Task: estimate the PBEsol result for VFeCo6 (space group P-6m2, No. 187) (remark: doubtful).
Answer: calculated electronic band gap 0.00 eV

Task: estimate the PBEsol result for ErAl2 (space group Fd-3m).
Answer: near-E_F spin polarization -75.67 % and max. atomic spin moment m_s 2.482 μB
In experiments on it, the ordered moment is 8.8 μB (for Er, neutron diffraction).

Task: estimate the vdW-DF2 result for TaWCoAl6 (space group P2, No. 3) (remark: doubtful: it includes the strain energy of another functional's geometry).
Answer: heat of formation -0.15 eV atom⁻¹

Task: estimate the r2SCAN result for ScSnIO6 (space group P312) (remark: doubtful: two programs disagree under PBEsol).
Answer: calculated electronic band gap 1.62 eV

Task: estimate the BEEF-vdW result for Nb2Re2S5Te3 (space group P3m1, No. 156) (+2% (0001) biaxial strain).
Answer: calculated electronic band gap 0.00 eV

Task: estimate the r2SCAN result for Li2InBiBr6 (space group R-3, No. 148).
Answer: lowest Γ-point phonon frequency excluding acoustic modes (imaginary reported as negative) 36.93 cm^-1

Q: What does PBEsol give for Ti2FeAuCo2Al2 (space group P-4m2, No. 115) (remark: not the ground state; without LO-TO splitting)?
A: The top zone-centre optical mode is 352 cm^-1.

Q: What does PBEsol give for KRb3I4 (space group Cmmm)?
A: The bulk modulus B_0 is 11 GPa.